When CoGe$_{2}$Y (Cmcm) is calculated with r2SCAN + Boltzmann transport (remark: this method missed its lab check), the phonon-limited electrical resistivity along a at 295 K is 17.4 uOhm cm, the ρ$_{ph}$ along the b axis at 295 K is 59.3 uOhm cm, the ρ$_{c}$(295 K), phonon-limited is 13.9 uOhm cm and the average electrical resistivity over crystal directions at 295 K, phonon scattering only is 20.5 uOhm cm.